Simulation summary

We ran transition-state theory on optB88-vdW//r2SCAN+rVV10 (no better than guessing on published processes) on the initial uptake of MoO2Cl2 with no inhibitor on bare CoSi2(111), ending in a Si-Co-Si trilayer versus amorphous HfO2 with 6.7 OH per nm² (p_precursor = 10 Pa) (remark: r2SCAN+rVV10 missed its lab check on sticking probabilities; first steps on ideal surfaces, not a film's selectivity; one patch of a glass that a learned potential made; this approach missed its lab check on selectivity; uptake on CoSi2(111) may be too high) and found that its log10(rate on CoSi2(111) / rate on HfO2) at 250 °C is 0.0 and its log10(rate on CoSi2(111) / rate on HfO2) at 400 °C is 0.0.